Calculated properties

LDA (VWN) run on Y3Ge2 (R-3m) finished: electronic DOS in a window of about ±0.2 eV centered on the Fermi energy = 1.226 states/eV per atom
PBEsol run on niobium tungsten molybdenum carbide NbW3Mo2C3 (P3m1) finished: electronic DOS in a window of about ±0.2 eV centered on the Fermi energy = 0.457 states/eV per atom, modulus of rigidity (Hill average) = 165.3 GPa, Young's modulus (Voigt–Reuss–Hill average) = 419.5 GPa, elastic stiffness c11 = 529.0 GPa, elastic stiffness c12 = 145.5 GPa, elastic stiffness c13 = 212.5 GPa
HSE03+SOC run on CaLaNi2As2 (P-3m1) finished: electronic DOS in a window of about ±0.2 eV centered on the Fermi energy = 0.243 states/eV per atom
SCAN+rVV10 run on Au2SnGeTe4 (Fmm2) finished: electronic DOS in a window of about ±0.2 eV centered on the Fermi energy = 0.171 states/eV per atom
mBEEF run on Mg2Ni3Si (R-3m) finished: electronic DOS in a window of about ±0.2 eV centered on the Fermi energy = 0.369 states/eV per atom
WC run on C40 NbSi2 (P6422) finished: electronic DOS in a window of about ±0.2 eV centered on the Fermi energy = 0.394 states/eV per atom
HSE06 run on La2Si2Te (R-3m), in the unit cell of La2Ge2Te finished: electronic DOS in a window of about ±0.2 eV centered on the Fermi energy = 0.290 states/eV per atom
r2SCAN+D3(BJ)-ATM run on MgScSi2 (P4/mmm) finished: electronic DOS in a window of about ±0.2 eV centered on the Fermi energy = 0.455 states/eV per atom, average Fermi velocity = 6.670 10⁵ m/s
mBEEF run on Y2BiO2 (I4/mmm), +3% uniaxial strain along [100] finished: electronic DOS in a window of about ±0.2 eV centered on the Fermi energy = 0.119 states/eV per atom, uniaxial stress σ (positive in tension) = 2.599 GPa
r²SCAN run on intermetallic LaMgAuAg (R3m) finished: electronic DOS in a window of about ±0.2 eV centered on the Fermi energy = 0.663 states/eV per atom, average Fermi velocity = 5.154 10⁵ m/s, polarization-averaged intraband plasma energy = 5.055 eV, ω_p (basal plane) = 5.617 eV, bare c-axis plasma frequency ω_p,c = 3.684 eV, orientation-averaged ρλ product = 12.10 10⁻¹⁶ Ω m²
PBEsol+D3 run on AgF6Te (Fm-3m), +2.4% biaxial strain parallel to (111) finished: electronic DOS in a window of about ±0.2 eV centered on the Fermi energy = 0.172 states/eV per atom
PBEsol run on Au2SeTe2 (C2/m) finished: electronic DOS in a window of about ±0.2 eV centered on the Fermi energy = 0.478 states/eV per atom, modulus of rigidity (Hill average) = 27.59 GPa, Young's modulus (Voigt–Reuss–Hill average) = 75.06 GPa, Poisson's ratio (Voigt–Reuss–Hill average) = 0.360, longitudinal sound velocity v_l (polycrystalline) = 3.469 km/s, S-wave velocity of the polycrystalline material = 1.620 km/s